Computed values

When BI₃* on Mo(110) is calculated with rev-vdW-DF2 (remark: some starts fell apart, so it may be short-lived), the shortest bond from adsorbate I to surface Mo is 2.83 Å and the longest I-B bond length within the adsorbate is 2.22 Å.
We ran DFT-PBEsol on layered hexagonal (held flat) AlN with Y on 41.7% of the cation sites (stress-free, one quasi-random Al28Y20N48 cell) (remark: not checked against measurements) and found that its lattice constant a is 3.594 Å and its lattice constant c is 4.578 Å.
We ran transition-state theory on ωB97M-V//r2SCAN+rVV10 on the reaction [C4H10O2Si]H* + Ru(EtCp)2 → [C4H10O2Si]Ru(EtCp)* + EtCpH (Ru(EtCp)2 = bis(ethylcyclopentadienyl)ruthenium) at a full inhibitor layer of butyltrihydroxysilane (bound by Si(nBu)(OH)3 + H* → SiC4H11O2* + H2O; 2.8 per nm²) on a-SiO₂ (4.1 OH/nm²) (in-plane cell area 1.45 nm², pressure of the gas 10 Pa) (remark: not checked against measurements; one patch of a glass that a learned potential made; the slab has a lower form; with estimated vibrations) and found that its log10 of the net rate per site in s⁻¹, ignoring competing reactions (150 °C) is -20.4, its log10 of the net rate per site in s⁻¹, ignoring competing reactions (250 °C) is -16.5 and its log10 of the net rate per site in s⁻¹, ignoring competing reactions (350 °C) is -14.1.
When a Zn atom (bonded to 4 O at 1.91 to 2.05 Å) in amorphous In-Ga-Zn oxide (In:Ga:Zn = 5:1:6) (defect-free, quenched sample 3) is calculated with r2SCAN with semicore states (remark: such values missed their lab check; a learned potential made the glass), the quadrupole coupling C_Q of ⁶⁷Zn is -20.4 MHz.
When the reaction Hf(Me2amd)* + H(Me2amd)(g) → Hf(Me2amd)2* + H* (on O) (Me2amd = N,N'-dimethylacetamidinate) at a top Hf atom (originally bonded to 5 O) on clean surface of amorphous HfO₂ (1.19 nm² supercell) is calculated with RPBE//r2SCAN+rVV10 (remark: not checked against measurements; a state may be metastable; one patch of a glass that a learned potential made), the reaction energy of the ligand's uptake is 1.34 eV.
We ran DFT-r2SCAN on BiAgCa [P6₃/mmc] (remark: without dispersion, so weakly bound layers or chains may lie too far apart) and found that its lattice constant a is 4.837 Å and its lattice constant c is 8.098 Å.
We ran r2SCAN+rVV10 on iPrOH adsorbed on Ir(111), with a quarter layer of O in fcc hollows (2×2) (coverage 0.98 per nm², intact) and found that its shortest bond from adsorbate O to surface Ir is 2.17 Å, its shortest hydrogen bond (O-H···O, from the adsorbate's H to the acceptor) is 2.22 Å, its largest change in C-O bond length on adsorption is 0.042 Å and its largest change in O-H bond length on adsorption is 0.010 Å.
We ran ωB97X-D3(BJ) on gaseous Al(tBu)3⁺ (doublet, cation of: tris(tert-butyl)aluminium) and found that its Hirshfeld charge on the Al atom is 0.59 e, its least positive Hirshfeld charge on one tert-butyl ligand is 0.00 e, its most positive Hirshfeld charge on one tert-butyl ligand is 0.40 e, its Hirshfeld spin population on the Al atom is 0.11, its lowest Hirshfeld spin population on one tert-butyl ligand is 0.03 and its highest Hirshfeld spin population on one tert-butyl ligand is 0.76.
When the reactant complex (RC) of HF(g) + cyclo[OSiH₂OSiH₂](g) → HOSiH₂OSiH₂F(g) (singlet; second reactant: a molecular model of a siloxane ring of two Si; surface modeled: silica) is calculated with ωB97X-D3(BJ), the entropy at 298 K and 1 bar relative to the separated reactants is -104.7 J/(mol K) and the total Hirshfeld charge on the first reactant's atoms is -0.13 e.
We ran ωB97M-V//ωB97X-D3(BJ) on the dissociation of gas-phase SbS⁺ into Sb⁺ and S (remark: not checked against measurements; an atom's spin-orbit lowering may be too small) and found that its dissociation energy at 0 K is 4.45 eV.
We ran ωB97X-D3(BJ) on the gas-phase oxidative-addition pathway from PtCl₂(CO) + CH₄ to PtH(CH₃)Cl₂(CO) (remark: a species has a lower, rearranged form) and found that its reaction entropy at 298 K and 1 bar is -129.6 J/(mol K) and its zero-point contribution to the reaction enthalpy is 0.0 kJ/mol.
When the reaction Ta(HF)N* → TaN* + HF* on N-terminated ε-TaN(10-11) is calculated with rev-vdW-DF2 (remark: this method missed its lab check; a reactant or product has no intact minimum), the activation barrier from the adsorbed reactant is 0.34 eV.
When gaseous RhF(OH) (name: fluoro(hydroxo)rhodium) is calculated with B2GP-PLYP-D3(BJ)//ωB97X-D3(BJ) (remark: not checked against measurements), the adiabatic ionization energy is 9.87 eV, the vertical electron affinity is 2.18 eV, the adiabatic electron affinity is 2.32 eV and the anion vertical detachment energy is 2.53 eV.
We ran LC-ωPBE-D3(BJ)/SMD//B3LYP-D4 on the reaction H₂O + Si(OH)(AsH₂)(SiH₃)₂ → Si(OH)₂(AsH₂)(SiH₃) + SiH₄ in aqueous solution (1 molar in pure water, molecules treated as undissociated, explicit solvent omitted) (remark: checked against only a few measurements) and found that its Gibbs energy of reaction at 25 °C is -91.2 kJ/mol.
When the reaction 1/2 I2(g) → I(surface) on I adsorbed on clean Cu(100), coverage 7.9 nm⁻² (1.01 nm² supercell) is calculated with rev-vdW-DF2//r2SCAN+rVV10 (remark: r2SCAN+rVV10 missed its lab check; a rebuilt layer, which a real surface needn't reach), the mean reaction energy (from zero up to this coverage) is -1.44 eV and the mean reaction energy (from 3.9 per nm² up to this coverage) is -0.93 eV.
When a Cl atom (bonded to H, and to Rh of the surface) of intact adsorbed HCl on pristine rhodium (111) substrate (adsorption density 1.01 nm⁻²) is calculated with RPBE ΔSCF on r2SCAN+rVV10 geometries (remark: at best metastable, as a reacted form is lower), the core-level Cl 2p3/2 binding energy (from the Fermi level, calibrated to one measured line) is 200.32 eV.